{"compound": "α-SnO", "space_group": "P4/nmm", "system": "In on Sn's site next to N on O's site, charge -1, Cs symmetry", "method": "PBEsol at r2SCAN's lattice", "mean distance from N to 3 Sn neighbours (for the defect's N) [Å]": 2.155}